Relaxed structures from a DFT study of Ge on Zr's site next to Si on Zr's site in ZrO2 (P21/c)

They can include metastable forms, forms that only their symmetry keeps from distorting, and reference structures, such as a clean host or a free molecule. Many lattices were held, and may come from another functional. Learned potentials proposed many of the starting structures, and made any amorphous part.

A supercell with the defect (1 Ge, 48 O, 1 Si and 22 Zr atoms, charge -2), relaxed in r2SCAN:
72
Lattice="-6.0151 5.2249 5.2704 -6.0151 -5.2249 5.2704 3.43 0 10.5114" pbc="T T T"
O -3.493 0.919 3.436
Zr -1.802 -0.237 3.748
Zr -4.706 -2.895 4.17
Zr -4.715 2.423 4.158
O -3 -1.713 4.485
O -1.101 1.261 5.151
O -0.63 -1.284 5.336
O -5.786 -1.238 5.397
O -5.674 3.801 5.554
O -3.841 -3.591 6.02
O -3.871 1.648 6.038
Zr -2.18 -2.409 6.373
Zr -2.218 2.832 6.372
Zr -7.274 2.858 6.417
Zr -5.082 0.21 6.798
Zr -0.039 0.185 6.76
O -3.484 -0.992 7.131
O -6.688 -3.909 7.827
O -6.639 1.359 7.767
O -1.587 1.365 7.756
O -1.139 -1.273 7.886
O -6.183 -1.362 8.04
O -6.23 3.901 8.059
O -4.293 -4.289 8.659
O -9.463 0.874 8.722
O -4.303 0.905 8.687
O 0.665 0.863 8.659
Ge 2.092 -0.339 8.915
Zr -2.572 -0.265 8.985
Zr -7.751 -0.248 9.01
Zr -5.519 -2.859 9.442
Zr -5.485 2.402 9.41
O -3.852 -1.705 9.742
O -3.819 3.572 9.742
O -8.984 -1.703 9.767
O -7.049 1.274 10.337
O -1.957 1.374 10.387
O -6.637 -1.277 10.656
O -1.635 -1.092 10.737
O -4.719 -3.561 11.299
O -4.754 1.709 11.326
O 0.388 1.715 11.303
Zr -3.05 -2.312 11.627
Zr -3.042 2.855 11.607
Zr -11.137 0.223 12.038
Zr -5.999 0.243 12.016
Zr -0.836 0.263 12.052
O -9.433 -0.95 12.413
O -4.292 -0.905 12.42
O 0.873 -0.93 12.359
O -4.327 4.274 12.383
O -7.636 1.194 12.823
O -2.261 -3.798 12.881
O -2.46 1.302 13.032
O -1.754 3.734 13.123
O -7.052 -1.353 13.261
O -1.929 -1.317 13.332
O -5.321 0.866 14.03
Zr -8.575 -0.147 14.193
Zr -3.459 -0.243 14.29
Zr -6.417 -2.807 14.678
O -4.685 -1.726 15.006
Si -5.962 1.89 15.13
O -5.088 3.263 15.07
O -7.556 1.472 15.44
O -2.829 1.279 15.639
O -2.747 -3.85 15.788
O -7.522 -1.156 15.849
O -5.405 1.427 16.615
Zr -3.883 -2.432 16.898
Zr -6.849 0.116 17.423
O -5.09 -0.961 17.684

A supercell with the defect (1 Ge, 48 O, 1 Si and 22 Zr atoms, charge -2), relaxed in HSE06:
72
Lattice="-6.0151 5.2249 5.2704 -6.0151 -5.2249 5.2704 3.43 0 10.5114" pbc="T T T"
O -3.482 0.933 3.418
Zr -1.805 -0.238 3.742
Zr -4.695 -2.894 4.173
Zr -4.712 2.421 4.159
O -3.008 -1.697 4.503
O -1.088 1.26 5.144
O -0.642 -1.287 5.337
O -5.801 -1.234 5.407
O -5.686 3.797 5.562
O -3.828 -3.607 6.003
O -3.862 1.634 6.021
Zr -2.187 -2.406 6.374
Zr -2.224 2.831 6.371
Zr -7.279 2.853 6.418
Zr -5.079 0.213 6.798
Zr -0.041 0.189 6.756
O -3.501 -1.007 7.148
O -1.579 1.37 7.749
O -6.676 -3.913 7.821
O -6.627 1.356 7.761
O -1.159 -1.249 7.874
O -6.196 -1.362 8.047
O -6.242 3.897 8.062
O -4.283 -4.276 8.639
O 0.675 0.887 8.632
O -9.455 0.881 8.71
O -4.296 0.921 8.669
Ge 2.093 -0.323 8.902
Zr -7.756 -0.255 9.013
Zr -2.584 -0.26 8.98
Zr -5.51 -2.861 9.442
Zr -5.485 2.403 9.412
O -8.996 -1.691 9.786
O -3.861 -1.693 9.755
O -3.829 3.581 9.753
O -7.037 1.269 10.33
O -1.947 1.385 10.381
O -6.65 -1.279 10.663
O -1.664 -1.075 10.749
O -4.71 -3.568 11.279
O -4.747 1.697 11.312
O 0.4 1.693 11.281
Zr -3.057 -2.302 11.633
Zr -3.047 2.857 11.603
Zr -11.132 0.225 12.037
Zr -5.997 0.243 12.013
Zr -0.832 0.266 12.053
O -9.439 -0.963 12.427
O -4.3 -0.918 12.436
O 0.863 -0.948 12.377
O -4.339 4.266 12.391
O -7.627 1.19 12.811
O -2.24 -3.787 12.87
O -2.446 1.299 13.026
O -1.769 3.734 13.124
O -7.061 -1.35 13.266
O -1.94 -1.317 13.343
O -5.306 0.868 14.015
Zr -8.576 -0.152 14.185
Zr -3.46 -0.247 14.294
Zr -6.415 -2.805 14.678
O -4.694 -1.712 15.026
Si -5.946 1.866 15.137
O -5.094 3.246 15.1
O -7.537 1.458 15.435
O -2.814 1.279 15.63
O -2.729 -3.837 15.793
O -7.537 -1.156 15.855
O -5.383 1.385 16.61
Zr -3.885 -2.432 16.898
Zr -6.845 0.108 17.431
O -5.106 -0.991 17.71

A supercell with the defect (1 Ge, 48 O, 1 Si and 22 Zr atoms, charge -2), relaxed in PBEsol:
72
Lattice="-6.0151 5.2249 5.2704 -6.0151 -5.2249 5.2704 3.43 0 10.5114" pbc="T T T"
O -3.491 0.917 3.433
Zr -1.8 -0.245 3.746
Zr -4.706 -2.898 4.172
Zr -4.719 2.411 4.155
O -3.005 -1.712 4.488
O -1.103 1.259 5.15
O -0.634 -1.286 5.332
O -5.788 -1.244 5.399
O -5.689 3.812 5.537
O -3.849 -3.583 6.022
O -3.875 1.653 6.037
Zr -2.181 -2.401 6.372
Zr -2.218 2.835 6.368
Zr -7.274 2.861 6.415
Zr -5.086 0.215 6.799
Zr -0.041 0.192 6.761
O -3.487 -0.991 7.133
O -6.687 -3.909 7.825
O -6.638 1.357 7.771
O -1.592 1.368 7.76
O -1.14 -1.264 7.883
O -6.19 -1.364 8.038
O -6.229 3.899 8.055
O 0.686 0.897 8.635
O -4.296 -4.296 8.656
O -9.467 0.872 8.721
O -4.304 0.9 8.683
Ge 2.164 -0.29 8.888
Zr -7.754 -0.258 9.011
Zr -2.575 -0.266 8.984
Zr -5.522 -2.867 9.44
Zr -5.49 2.392 9.409
O -3.855 -1.707 9.741
O -3.815 3.555 9.724
O -8.99 -1.709 9.766
O -7.056 1.27 10.34
O -1.954 1.365 10.387
O -6.643 -1.277 10.654
O -1.64 -1.099 10.737
O -4.724 -3.554 11.29
O -4.756 1.707 11.32
O 0.391 1.707 11.295
Zr -3.062 -2.304 11.629
Zr -3.044 2.859 11.601
Zr -11.143 0.227 12.038
Zr -6.01 0.249 12.016
Zr -0.838 0.265 12.05
O -4.323 4.287 12.348
O -9.436 -0.944 12.402
O -4.298 -0.904 12.423
O 0.869 -0.932 12.368
O -7.64 1.201 12.828
O -2.275 -3.804 12.889
O -2.454 1.302 13.031
O -1.774 3.743 13.129
O -7.058 -1.351 13.258
O -1.933 -1.323 13.331
O -5.31 0.865 14.016
Zr -8.579 -0.159 14.19
Zr -3.456 -0.25 14.292
Zr -6.421 -2.813 14.676
O -4.693 -1.715 15.017
Si -5.953 1.889 15.134
O -5.06 3.263 15.092
O -7.554 1.446 15.456
O -2.823 1.271 15.642
O -2.755 -3.86 15.778
O -7.53 -1.165 15.851
O -5.391 1.412 16.627
Zr -3.884 -2.426 16.898
Zr -6.855 0.121 17.416
O -5.104 -0.975 17.692

A supercell with the defect (1 Ge, 48 O, 1 Si and 22 Zr atoms, charge -2), relaxed in RPBE:
72
Lattice="-6.0151 5.2249 5.2704 -6.0151 -5.2249 5.2704 3.43 0 10.5114" pbc="T T T"
O -3.506 0.899 3.455
Zr -1.8 -0.243 3.75
Zr -4.713 -2.896 4.172
Zr -4.719 2.413 4.155
O -2.992 -1.731 4.465
O -1.112 1.257 5.154
O -0.619 -1.284 5.333
O -5.775 -1.246 5.392
O -5.684 3.822 5.521
O -3.87 -3.562 6.045
O -3.885 1.667 6.058
Zr -2.174 -2.405 6.374
Zr -2.213 2.832 6.371
Zr -7.278 2.87 6.407
Zr -5.088 0.214 6.799
Zr -0.029 0.184 6.768
O -3.466 -0.973 7.11
O -6.699 -3.905 7.824
O -6.654 1.361 7.769
O -1.598 1.36 7.763
O -1.115 -1.296 7.901
O -6.178 -1.364 8.032
O -6.216 3.902 8.05
O -4.304 -4.309 8.679
O -9.484 0.856 8.742
O -4.317 0.881 8.703
O 0.688 0.887 8.659
Ge 2.198 -0.276 8.9
Zr -7.754 -0.252 9.007
Zr -2.563 -0.275 8.983
Zr -5.525 -2.863 9.441
Zr -5.489 2.394 9.404
O -8.974 -1.726 9.745
O -3.842 -1.719 9.725
O -3.801 3.54 9.701
O -7.07 1.271 10.341
O -1.965 1.354 10.387
O -6.627 -1.275 10.65
O -1.605 -1.118 10.727
O -4.728 -3.546 11.306
O -4.767 1.721 11.337
O 0.378 1.724 11.319
Zr -3.051 -2.315 11.623
Zr -3.047 2.857 11.604
Zr -11.143 0.224 12.036
Zr -6.006 0.249 12.016
Zr -0.84 0.259 12.048
O 0.878 -0.917 12.349
O -4.303 4.303 12.325
O -9.426 -0.932 12.382
O -4.288 -0.896 12.404
O -7.644 1.203 12.834
O -2.305 -3.824 12.899
O -2.469 1.304 13.032
O -1.763 3.742 13.134
O -7.046 -1.357 13.254
O -1.923 -1.329 13.324
O -5.329 0.864 14.04
Zr -8.576 -0.152 14.193
Zr -3.463 -0.246 14.289
Zr -6.422 -2.815 14.676
O -4.685 -1.728 14.996
Si -5.973 1.919 15.133
O -5.056 3.275 15.063
O -7.581 1.469 15.452
O -2.841 1.272 15.644
O -2.778 -3.875 15.763
O -7.518 -1.16 15.85
O -5.43 1.461 16.644
Zr -3.886 -2.427 16.897
Zr -6.861 0.122 17.415
O -5.092 -0.949 17.664
